Calculated properties

At the GLLB-SC level, trigonal Be₂SrAs₂ (P3̄m1) shows a hole effective mass (harmonic mean over directions) of 0.258 mₑ.

At the rev-vdW-DF2 level, rhombohedral NaLaHf₂O₆ (R3) (remark: doubtful) shows a hole effective mass (harmonic mean over directions) of 3.193 mₑ.

At the rSCAN level, trigonal KTlS (P3m1) shows a hole effective mass (harmonic mean over directions) of 1.125 mₑ.

At the DFT (PBEsol) level, tetragonal LiIn₃P₂Se₂ (P4̄m2) shows a hole effective mass (harmonic mean over directions) of 0.240 mₑ, a Voigt–Reuss–Hill shear modulus of 20.49 GPa, a Hill-averaged Young's modulus of 53.49 GPa, an elastic stiffness coefficient c11 of 90.51 GPa and an elastic stiffness coefficient c12 of 21.11 GPa.

At the DFT-LDA level, trigonal Hf₃S₄Se₂ (P3m1) shows a hole effective mass (harmonic mean over directions) of 0.274 mₑ.

At the WC level, CsK2Br3 (P-3m1) shows a hole effective mass (harmonic mean over directions) of 1.384 mₑ.

At the DFT (PBEsol) level, tetragonal Ti₂Rh₂AsP (P4̄m2) shows a hole effective mass (harmonic mean over directions) of 0.595 mₑ, a Voigt–Reuss–Hill shear modulus of 61.99 GPa, a Hill-averaged Young's modulus of 166.9 GPa, an elastic stiffness coefficient c11 of 275.2 GPa and an elastic stiffness coefficient c12 of 113.2 GPa.

At the DFT (r2SCAN) level, Ga2ScAsS3 (Cm) (remark: doubtful) shows a hole effective mass (harmonic mean over directions) of 0.480 mₑ.

According to DFT (PBEsol), LaGaOSe2 (Aem2) has a hole effective mass (harmonic mean over directions) of 0.455 mₑ.

At the DFT-LDA level, CuS2Cl (C2221) shows a hole effective mass (harmonic mean over directions) of 1.058 mₑ and a highest Γ-point phonon frequency of the simulation cell of 641.5 cm⁻¹.

According to PBEsol+D3, NaAuH2 (R-3m) (remark: doubtful) has a hole effective mass (harmonic mean over directions) of 0.374 mₑ.

At the DFT (PBEsol) level, tetragonal NaLiSe (P4₂/mmc) shows a hole effective mass (harmonic mean over directions) of 0.679 mₑ, a Voigt–Reuss–Hill shear modulus of 13.55 GPa, a Hill-averaged Young's modulus of 35.29 GPa, an elastic stiffness coefficient c11 of 53.45 GPa and an elastic stiffness coefficient c12 of 18.21 GPa.

At the r2SCAN+D3(BJ)-ATM level, hexagonal potassium metagallate (KGaO₂) (P6₃/mmc) (remark: doubtful) shows a hole effective mass (harmonic mean over directions) of 1.540 mₑ.

At the DFT (PBEsol) level, tetragonal K₂SCl₄IBr (I4) shows a hole effective mass (harmonic mean over directions) of 1.215 mₑ, a Voigt–Reuss–Hill shear modulus of 5.08 GPa, a Hill-averaged Young's modulus of 13.46 GPa, a highest Γ-point phonon frequency of the simulation cell of 338.1 cm⁻¹, a mixing energy relative to K₂SCl₄Br₂ and K₂SCl₄I₂ in the I4/m structure of 4.542 meV/atom and a Poisson's ratio (Hill) of 0.325.

At the DFT (PBEsol) level, In3GaAl2P6 (P-4m2) shows a hole effective mass (harmonic mean over directions) of 0.222 mₑ, a Voigt–Reuss–Hill shear modulus of 38.75 GPa, a Hill-averaged Young's modulus of 99.37 GPa, an elastic stiffness coefficient c11 of 136.3 GPa and an elastic stiffness coefficient c12 of 33.88 GPa.

At the DFT-LDA level, Ca2TiPbO6 (Fm-3m) shows a hole effective mass (harmonic mean over directions) of 1.127 mₑ.

At the DFT (r2SCAN) level, BTaO4 (F-43m) (remark: doubtful) shows a hole effective mass (harmonic mean over directions) of 1.893 mₑ.

At the DFT (PBEsol) level, tetragonal FrAgHgS₂ (I4̄m2) (remark: doubtful: the gap is so narrow that the bands may be inverted) shows a hole effective mass (harmonic mean over directions) of 0.266 mₑ.

At the r2SCAN+rVV10 level, orthorhombic Al₂GaBAs₄ (Pmm2) shows a hole effective mass (harmonic mean over directions) of 0.208 mₑ.

At the optB86b-vdW level, tetragonal YIn₄P₅ (I4̄m2) shows a hole effective mass (harmonic mean over directions) of 0.368 mₑ.

According to DFT (r2SCAN), monoclinic Li₂Al₂SSe₃ (C2) has a hole effective mass (harmonic mean over directions) of 0.665 mₑ.

At the hybrid DFT (HSE06) level, Cs2Sn2Br4ClI (Amm2) shows a hole effective mass (harmonic mean over directions) of 0.144 mₑ.

At the DFT (r2SCAN) level, monoclinic sodium antimonite (NaSbO₂) (C2/c) shows a hole effective mass (harmonic mean over directions) of 0.942 mₑ.

According to DFT (PBEsol), monoclinic BaSrScNbO₆ (Cm) (remark: doubtful) has a hole effective mass (harmonic mean over directions) of 1.994 mₑ.

At the AM05 level, tetragonal MgAl₂GeN₄ (I4̄2m) (remark: doubtful) shows a hole effective mass (harmonic mean over directions) of 0.700 mₑ.

According to mBJ, orthorhombic Na₂PbI₄ (Cmmm) (remark: doubtful) has a hole effective mass (harmonic mean over directions) of 1.287 mₑ.

According to MS1, tetragonal AgScSnO₄ (I4̄) (remark: doubtful) has a hole effective mass (harmonic mean over directions) of 4.664 mₑ.

According to DFT (PBEsol), tetragonal Cs₆Ag₃AuI₂ (I4mm) has a hole effective mass (harmonic mean over directions) of 0.201 mₑ, a Voigt–Reuss–Hill shear modulus of 6.85 GPa, a Hill-averaged Young's modulus of 17.05 GPa, a highest Γ-point phonon frequency of the simulation cell of 74.74 cm⁻¹, a mixing energy relative to Cs₃Au₂I and Cs₃Ag₂I in the P4/mmm structure of 1.277 meV/atom and a Poisson's ratio (Hill) of 0.244.

At the DFT (PBEsol) level, tetragonal bismuth niobate (BiNbO₄) (I4₁/a) shows a hole effective mass (harmonic mean over directions) of 1.259 mₑ.

At the DFT (r2SCAN) level, rhombohedral B₄PBiSb₂ (R3m) shows a hole effective mass (harmonic mean over directions) of 0.196 mₑ.

At the optB88-vdW level, orthorhombic Mg₂SnZnO₄ (Pmm2) shows a hole effective mass (harmonic mean over directions) of 0.898 mₑ.

At the DFT (r2SCAN) level, monoclinic AgBi₃O₆ (P2/m) (remark: doubtful) shows a hole effective mass (harmonic mean over directions) of 2.785 mₑ.